Computed values

monoclinic ZrO2 in P2_1/c, Sr-Cl pair (Sr_Zr–Cl_O), charge -2, spin 1/2, on the O site with 3 Zr at a mean 2.09 Å, about C1 symmetry, nucleus: Zr with 7 O at 2.05 to 2.27 Å, 5.57 Å from the atom with the most spin; r²SCAN on HSE06 geometries (remark: not checked against measurements); quadrupole interaction constant eQV_zz/h for zirconium-91 -25.6 MHz
ordered Hf0.5Zr0.5O2 in Pc, Sc-Al pair (Sc_Hf–Al_Zr), polar orthorhombic phase, Hf and Zr in alternate (001) planes, charge -1, spin 1/2, about C1 symmetry, nucleus: Zr with 7 O at 2.01 to 2.41 Å, 2.41 Å from the atom with the most spin; DD-PBE0 on HSE06 geometries (remark: this charge is never the stable one); quadrupole interaction constant eQV_zz/h for zirconium-91 -35.4 MHz; Voronoi spin population of the atom -0.010 electrons
zircon-type ZrSiO4, vacancy-F pair (v_O–F_O), charge 0, spin 1/2, about Cs symmetry, nucleus: Zr with 6 O at 2.11 to 2.27 Å and 1 F at 2.28 Å, 3.07 Å from the atom with the most spin; r²SCAN on HSE06 geometries (remark: not checked against measurements; this charge is never the stable one); quadrupole interaction constant eQV_zz/h for zirconium-91 -31.6 MHz